According to transition-state theory on r²SCAN+rVV10, the reaction O-H* + Ru(EtCp)2 → O-Ru(EtCp)* + EtCpH (Ru(EtCp)2 = bis(ethylcyclopentadienyl)ruthenium) at a full inhibitor layer of (dimethylamino)trimethylsilane (bound by SiMe3(NMe2) + H* → SiC3H9* + C2H7N; 3.1 per nm²), less one molecule per cell, on hydroxylated monoclinic HfO₂(1̄11) slab with a terminal OH density of 2.3 nm⁻² and a bridging OH density of 2.3 nm⁻² (at a gas pressure of 10 Pa, in a 1.31 nm² simulation cell) (remark: not checked against measurements; the reference layer relaxed to a lower form; with estimated vibrations) has an Arrhenius activation energy for reaction from the adsorbed state (250 °C) of 2.12 eV, a log10(A / s⁻¹) for the reaction from the adsorbed state at 250 °C of 13.2, a log10 k_fwd (k_fwd in s⁻¹, adsorbed reactant) at 250 °C of -7.3 and a log10 of the reactive uptake coefficient at 250 °C of -21.5.